Calculated properties

Cd1 Mg2 Te4 Zn1 [R3m, no. 160] | LDA | calculated band gap 0.00 eV